| Crystal | System | Theory | Remark | Energy of the parent bulk crystal relative to the bulk monoclinic (P21/c) phase [meV per cation] |
|---|---|---|---|---|
| freestanding ZrO2 membrane with (111) faces and 5 cation layers, derived from the centrosymmetric Pbcn polymorph | hkl in the 5.0 × 5.6 × 5.2 Å cell setting, 1 HF/48 Å² adsorbed on each face | r2SCAN+rVV10 | not checked against measurements | 142.5 |
| free-standing (001) slab of tetragonal (P42/nmc) HfO2 with 6 cation layers | hkl in the 3.6 × 3.6 × 5.2 Å cell setting, 2×1 surface supercell, pristine surfaces | PBEsol on r2SCAN+rVV10 geometries | not checked against measurements | 134.8 |